4H-SiC, Mg_Si-As_Si complex, 4H polytype, charge 0, spin 1/2, on the quasi-cubic site of Si and the quasi-cubic site of Si, about C1 symmetry, nucleus: Mg with 4 C at 2.06 to 2.17 Å, part of the defect, 2.17 Å from the atom with the most spin by HSE06 => e²qQ/h for ²⁵Mg 16.4 MHz, EFG asymmetry parameter η 0.21, Voronoi spin population of the atom 0.056 electrons, N_s↑ − N_s↓ in the atom's PAW sphere -0.001 electrons, local p-channel spin population (PAW-sphere projection) 0.017 electrons, d-projected spin magnetization within the atom's PAW sphere 0.006 electrons
MgO (Fm-3m), Al on Mg's site next to Ti on Mg's site, charge +1, spin 1, about C2v symmetry, nucleus: Mg with 6 O at 2.09 to 2.30 Å, 2.98 Å from the atom with the most spin, mean of 2 alike by DD-PBE0 on HSE06 geometries => e²qQ/h for ²⁵Mg 6.02 MHz, Voronoi spin population of the atom 0.010 electrons